{"formula": "pair of neutral F and K atoms in vacuum", "case": "lowest-energy spin-unrestricted solution found", "xc": "scalar-relativistic r²SCAN", "expectation value of S² (1.5 Å apart)": 0.00, "expectation value of S² (1.6 Å apart)": 0.00, "expectation value of S² (1.8 Å apart)": 0.00}
{"formula": "pair of neutral Na and Ni atoms in vacuum", "case": "lowest-energy spin-unrestricted solution found", "xc": "scalar-relativistic r²SCAN", "expectation value of S² (1.6 Å apart)": 0.76, "expectation value of S² (1.8 Å apart)": 0.76, "expectation value of S² (2 Å apart)": 0.76, "expectation value of S² (2.2 Å apart)": 0.77}